{"formula": "HgCd2SeTe2", "sg": "I-4m2, No. 119", "xc": "DFT-PBE", "volume [Å³ per atom]": 34.2}